| Compound | Symmetry | System | Functional | Remark | Result |
|---|---|---|---|---|---|
| one boron atom introduced into the amorphous TaN structure | - | one amorphous cell, bottleneck saddle of the minimum-barrier percolation path, N 1.39 Å, Ta 2.13 Å, Ta 2.33 Å, Ta 2.36 Å nearby, zero-point energy excluded | PBEsol on rescaled r2SCAN geometries | not checked against measurements; the glass itself settled at a site, which makes this unsure; a most stable site has a host atom moved to another place, and a lower one may have been missed; for H in metallic glasses such barriers are mostly above the measured ones; a learned potential made the glass | E_a for diffusion 2.91 eV |
| ligand substitution [Ce(H2O)8]³⁺ + C2O4²⁻ → [Ce(C2O4)(H2O)7]⁺ + H2O in water | - | ligand, in any protonation state: oxalate | r2SCAN-D4/SMD//B3LYP-D4 with no outer waters | the same calculation in ωB97M-V/SMD missed its lab check; the method's mean absolute error on like measurements is 10.1 log units; Ce's f orbital was held fixed, which can move it by several kJ/mol | base-10 logarithm of the binding constant K at 25 °C 15.1 |
| interstitial F at the metastable form of the coincidence interface of C54 TiSi2(001) with N-terminated TiN(111) | - | one solute per 1.38 nm² of interface, 7:19 surface-cell match, rotation angle 4.2°, TiN under -3.1% and -3.6% in-plane strain, a shortest, c longest | r²SCAN | not checked against measurements; an idealized interface, with no sites tried inside the TiN; the clean interface may be only metastable; the fracture surfaces are metastable; the host has moments that may be an artifact; the conductor would break within itself first | E_FS^seg, bulk TiSi2 interstitial site to TiN fracture surface (negative if bound) -3.76 eV |
| reaction ZrCp2Cl2* + Al(C2H5)3* → Al(C2H5)3Cl* + ZrCp2Cl* on Al-terminated D023-ZrAl3(110) | - | - | harmonic transition-state theory on RPBE//rev-vdW-DF2 | - | 200 °C forward rate constant per site at unit coverages, log10(k/s⁻¹) 6.0; 300 °C forward rate constant per site at unit coverages, log10(k/s⁻¹) 7.3; 400 °C forward rate constant per site at unit coverages, log10(k/s⁻¹) 8.3; log10 of the reverse rate coefficient in s⁻¹ per surface site at 300 °C, for unit coverages of the reacting species 4.5 |
| P on Si's site near the interface of Si4O5N2 on Si(001) | - | 1.0 Å into the Si from interface 1 | r²SCAN | one site in one model; one charge is only metastable; the same calculation in HSE06 missed its lab check | +1/0 trap level above the silicon valence band edge 0.84 eV; +1/-1 trap level above the silicon valence band edge 0.84 eV; 0/-1 trap level above the silicon valence band edge 0.83 eV |
| GaAs (111)A (clean, 2x2 reconstruction) | - | reaction PH3(g) → PH2* + H* (dissociative adsorption; PH2 goes to the Ga atom and H to the As atom) at two bonded surface atoms (bare Ga and bare As), 1.66 nm² slab cell | HSE06-D3(BJ)//r2SCAN+rVV10 | not checked against measurements | adsorption energy of the reactant before it reacts (negative values mean binding) -0.64 eV; energy change on going from the separated reactants to the product -0.41 eV |
| CdTe (cadmium telluride) | - | vacancy–Cl complex (V_Cd–Cl_Te), q = -1, C3v | RPBE at r2SCAN's lattice | - | mean Cl–Cd distance over 3 neighbors of the defect Cl atom in a 64-site cell with one k-point 2.773 angstrom |
| reaction Rh(Me-amd)(CO)2* → Rh(CO)2* + Me-amd* on Rh(111) precovered with 10.2 O per nm² | - | 1.57 nm² cell, Me-amd: N,N'-dimethylacetamidinate | rev-vdW-DF2 | this method missed its lab check on clean surfaces' barriers; DFT didn't follow the whole path | barrier height from the adsorbed reactant to the transition state 1.02 eV; transition-state energy relative to the gas-phase reactant -0.77 eV |
| interstitial nitrogen near the interface of SiO2 on Si3N4 | - | 1.7 Å into the amorphous SiO2 from interface 1, bonded to 3 Si at charge +1, bonded to 2 Si at charge -3, Fermi level at the VBM of amorphous Si3N4, against N2 molecules | r²SCAN | one site in one model; includes a wider rearrangement of the stack; its depth differs with its charge; not checked against measurements | formation energy of the defect with charge q = -1 4.28 eV |
| (101) surface of α-cristobalite SiO2 with a single-silanol density of 4.9 nm⁻² | - | Hf atom (in C8H20HfN2; bonded to 2 N, and to 2 O of the surface) of the adsorbed product of the step O-Hf(NEt2)3* + H → O-Hf(NEt2)2* + HNEt2 (earlier: Hf(NEt2)4 binds at O-H and loses NEt2 as HNEt2), adsorption density 0.61 nm⁻² | HSE06 ΔSCF on r2SCAN+rVV10 geometries | not checked against measurements; the product may have lower forms; about the mean of a spin-split line; less sure for a transition metal in a compound | core-level Hf 4f7/2 binding-energy shift (relative to Hf bonded to 4 N in gaseous Hf(NEt2)4) 0.35 eV |
| the transition state of the gas-phase ligand exchange SiH(N(CH3)2)3 + Si2H6 → SiH2(N(CH3)2)2 + CH3N(CH3)SiH2SiH3 | - | singlet path | ωB97X-D3(BJ) | - | d(Si–N) of the breaking bond 1.85 angstrom; Si–N Mayer BO (bond being broken) 0.78; d(Si–H) of the breaking bond 1.61 angstrom; Si–H Mayer BO (bond being broken) 0.60; forming Si–H bond length 1.88 angstrom; Mayer bond order between the bond-forming Si and H atoms 0.26 |
| Co (cobalt) | No. 194 | unsupported (0001) film with a thickness of 0.79 nm, made, 4-atomic-layer slab, ordered Cl adsorption on the top side at a coverage of 9.6 × 10¹⁴ atoms/cm², conduction along [1-100] at 300 K | RPBE on rescaled PBEsol geometries | not checked against measurements; a lower magnetic state may have been missed; the adsorbed atoms are so close that they probably repel and overlap | width-normalized ballistic conductance 11.1 G₀/nm; Sharvin conductance per unit cross section G_Sh/A 1.06 ×10¹⁵ S/m²; (G_bal/A)/(G_bal/A)_bulk 1.02; conductivity relative to bulk at the same constant relaxation time 1.04; relative contribution of the majority spin channel to the total ballistic conductance 49 %; G_bal/G_bal,clean along the same crystal direction 0.980 |
| NbC (niobium carbide) | No. 225 | Ga diffusing by the vacancy mechanism, replacing niobium, with a niobium-site vacancy as its partner | RPBE on r2SCAN geometries | not checked against measurements; the ideal crystal is unstable in this method | binding energy of the solute–vacancy pair (positive values mean binding) -0.01 eV |
| gallium zinc oxide (amorphous, 1 Ga per 2 Zn) | - | Zn atom (bonded to 4 O; 3.95 Å from the defect) at an O vacancy with one H 3.9 Å away (charge -1; as H on metal; the missing O was bonded to 1 Ga and 3 Zn; the metals nearest to the vacant site are Zn at 1.5 Å, Zn at 1.6 Å, Zn at 1.8 Å, Zn at 2.0 Å and Zn at 3.3 Å) | r²SCAN | not checked against measurements; a learned potential made the glass; metals trap two of the electrons, and in HSE06 such forms are almost never as stable as charge +1; without the cell's charged background, about 0.2 eV higher per unit of positive charge; with the core hole its sign may differ | Zn 1s binding energy shift in the initial-state approximation, relative to the Zn mean in the pristine film -0.01 eV; initial-state Zn 1s core-level binding energy shift relative to the same atom in the defect-free structure 0.16 eV |
| indium gallium oxide (amorphous, 1 In per 2 Ga) | - | O atom (bonded to 1 In and 2 Ga; 2.81 Å from the defect) at an O vacancy (charge +2; the missing O was bonded to 2 In and 1 Ga; nearest metals In at 2.2 Å, In at 2.3 Å, Ga at 2.8 Å, Ga at 3.3 Å and Ga at 3.5 Å) | LAK on r2SCAN geometries | such values missed their lab check; a learned potential made the glass; includes a lasting rearrangement of the glass | ¹⁷O quadrupole coupling C_Q (eQV_zz/h) 5.57 MHz |
| α-quartz germanium dioxide | - | F–Al complex (F_O–Al_Ge), charge +1, spin 1/2, about C1 symmetry, nucleus: Ge with 4 O at 1.72 to 1.84 Å, 1.84 Å from the atom with the most spin | HSE06 | HSE06, which gave the structure, may spread the hole too far; the isotropic part lacks core polarization | ⁷³Ge principal hyperfine coupling constant of smallest magnitude 11.1 MHz; ⁷³Ge A-tensor principal component (second largest in magnitude) 11.5 MHz; largest-magnitude principal value of the ⁷³Ge hyperfine tensor 12.4 MHz |